First-principles data

* amorphous InGaZnO4 of low density (4.75 g/cm³), O atom (bonded to 2 In and 1 Zn; 3.92 Å from the defect) at interstitial H (charge -1; as a hydroxyl; nearest metals Ga at 2.3 Å, In at 2.6 Å, Zn at 3.0 Å, Ga at 3.1 Å and In at 3.1 Å): HSE06 on r2SCAN geometries (remark: such values missed their lab check; a learned potential made the glass; metals trap two of the electrons, and in HSE06 such forms are almost never as stable as charge +1) ¹⁷O quadrupole coupling constant (C_Q) 5.07 MHz